Simulation summary

MACE-MPA-0 (machine-learned potential) run on CuWO₄ (copper(II) tungstate) in P2₁/c, monoclinic, (001) slab, film thickness 7.9 Å (remark: not the ground state) finished: surface energy = 0.60 J/m^2
hybrid DFT (HSE06) run on SrPd₅Bi₂ in Immm, orthorhombic, (001) slab, film thickness 17.2 Å finished: DOS within ~0.2 eV of EF = 0.398 states/eV per atom
DFT (r2SCAN) run on MgAg₂SnSe₄ in I4̄2m, tetragonal, lead-on-silver substitution, 1 of 10 replaced finished: theoretical maximum gap around the Fermi energy = 0.577 eV, theoretical HOMO-LUMO gap = 0.000 eV
hybrid DFT (HSE06) run on BeCu2Br4 in I-42m finished: formation energy per atom = -0.83 eV atom⁻¹
hybrid DFT (HSE06) run on Al₂B₄As₃PSb₂ in Cm, monoclinic finished: theoretical Eg = 1.13 eV
SevenNet-0 (machine-learned potential) run on Mo₆SbAs in Pm3̄, cubic finished: average volume per atom = 15.9 Å3/atom
WC run on Li₉BiSb₂ in Immm, orthorhombic, (001) slab, film thickness 13.9 Å (remark: doubtful: it includes the strain energy of another functional's geometry) finished: surface energy = 0.67 J/m^2
DFT-LDA run on TiSi (titanium monosilicide) in Cmcm, orthorhombic, (010) slab, film thickness 14.0 Å finished: DOS within ~0.2 eV of EF = 0.835 states/eV per atom